Computed values

r²SCAN linear response predicts that Mn3Rh4Bi (R-3m) (transition: Curie) has a linear-response Curie–Weiss temperature Θ_CW of 678 K and a magnon band width W_mag (linear-response method) of 92 meV.

r²SCAN linear response gives FeCrO3 (R-3) (transition: Curie) a linear-response Curie–Weiss temperature Θ_CW of -511 K, a magnon band width W_mag (linear-response method) of 118 meV and a spin-wave stiffness D from linear response of 639 meV Å².

r²SCAN linear response predicts that FeRuF6 (P2_1/c) (transition: Néel) has a linear-response Curie–Weiss temperature Θ_CW of -395 K.

PBE linear response predicts that MnNi3 (P6_3/mmc) (transition: Curie) has a linear-response Curie–Weiss temperature Θ_CW of 566 K, a magnon band width W_mag (linear-response method) of 110 meV and a spin-wave stiffness D from linear response of 223 meV Å².